Calculations on the band of the symmetric C-H stretch of CH3 bonded to N (6 modes per cell) at the reacting site after the step O-H* + HfCp(NMe2)3 → O-Hf(NMe2)3* + CpH on α-cristobalite SiO$_2$(101) with a single-silanol density of 4.9 nm⁻² (1.6 nm² cell) with rev-vdW-DF2 (remark: the product may have lower forms) yield a mean length of the stretching bonds of 1.110 Å.
With PBEsol, we obtain for the band of the C-C stretch of CH3 bonded to C (mixed with the rock of CH3 bonded to C; bend of CH bonded to two C and Ru; one mode per cell) at the reacting site after the step N-H* + Ru(EtCp)(dmpd) → N-Ru(EtCp)* + Hdmpd (dmpd = 2,4-dimethylpentadienyl) on β-Si3N4(0001) with 6.0 NH2 and 6.0 NH per nm² (1.5 nm² cell) (remark: the product may have lower forms) a mean length of the stretching bonds of 1.520 Å.
With r²SCAN+rVV10, we obtain for the band of the Si-H stretch of SiH bonded to two Cl and Ge (one mode per cell) at the reacting site after the step SiHCl3(g) → SiHCl2* + Cl* (at two bonded surface atoms (bare Ge and bare Ge)) on Si(110) covered with hydrogen except at the reacting site (1.3 nm² cell) (remark: the product may have lower forms) a mean length of the stretching bonds of 1.473 Å and a Cartesian force constant between the bond's two atoms (along the bond) of 17.7 eV/Å².
Calculations on the band of the Ru-F stretch of F bonded to Ru and W (mixed with the skeletal bend at W bonded to five F and three Ru; one mode per cell) at the reacting site before the step WF5* → WF4* + F* (earlier: WF6 dissociates at its bond to F) on bare Ru(0001) (1.0 nm² cell) with rev-vdW-DF2 yield a mean length of the stretching bonds of 2.260 Å.
With r²SCAN+rVV10, we obtain for the band of the symmetric Pt-C stretch of CH3 bonded to Pt (one mode per cell) at the reacting site after the step Pt(MeCp)Me3 → Pt(MeCp)Me2* + Me* on bare Ir(111) (1.0 nm² cell) (remark: other bonds also changed, which the equation doesn't show; the product may have lower forms) a mean length of the stretching bonds of 2.087 Å and a Cartesian force constant between the bond's two atoms (along the bond) of 8.3 eV/Å².
With PBEsol, we obtain for the band of the C-C stretch of CH3 bonded to C (mixed with the rock of CH3 bonded to C; symmetric N-C stretch of CH bonded to two C and N; the highest in wavenumber of 3 such; one mode per cell) at the reacting site after the step SiH3(NiPr2) → SiH3* + NiPr2* on uncovered (110) face of molybdenum (1.1 nm² cell) (remark: the product may have lower forms) a mean length of the stretching bonds of 1.523 Å.
With rev-vdW-DF2, we obtain for the band of the symmetric Mo-O stretch of O bonded to Hf and Mo (one mode per cell) at the reacting site before the step O-H* + O-MoO2Cl* → (O)2MoO2* + HCl (earlier: MoO2Cl2 binds at O-H and loses Cl as HCl) on hydroxylated monoclinic HfO$_2$($\bar{1}$11) slab carrying 2.3 bridging and 2.3 terminal OH groups per square nanometer (1.3 nm² cell) (remark: other bonds also changed, which the equation doesn't show) a mean length of the stretching bonds of 1.770 Å.